DFT results

1. Ca3NiN3 (space group Cmcm): r2SCAN density of electronic states g(E) within roughly 0.4 eV on either side of the Fermi level 0.433 states/eV per atom, spin polarisation of the electronic states near the Fermi level -33.24 %, highest spin moment of any atom 0.541 Bohr magnetons